thermal ABC-type ALD of TiN (A = TiF₄, B = H₂, C = NH₃) on N/Ti-terminated TiN(100), doses: 10 Pa for 2 s then 100 Pa for 10 s then 100 Pa for 10 s, with 5 s purges
functional: a mean-field microkinetic model on r2SCAN+rVV10//rev-vdW-DF2 (worse than guessing on published processes)
remark: this model missed its lab check; the model lacks some of a nitride's states, so a lack of growth may be false; no growth of TiN; that may be false, as this functional puts deposition too far uphill
net N growth per cycle (100 °C): 0.00 atoms/nm²
net Ti growth per cycle (100 °C): 0.00 atoms/nm²
net N growth per cycle (200 °C): 0.00 atoms/nm²
net Ti growth per cycle (200 °C): 0.00 atoms/nm²
net N growth per cycle (300 °C): 0.00 atoms/nm²
net Ti growth per cycle (300 °C): 0.00 atoms/nm²